YScAlN3 in Imm2 by SevenNet-0 (machine-learned potential) → formation energy -1.49 eV/atom
tetragonal In2AgPdBa in I4mm by DFT (PBEsol) → volume 24.9 Å³/atom
RuNiAl2 in P4/mmm by SevenNet-l3i5 (machine-learned potential) → volume 13.1 Å³/atom
Bi3InS3Se3 in R3m by r2SCAN+D4 (remark: doubtful: it includes the strain energy of another functional's geometry) → formation energy -0.50 eV/atom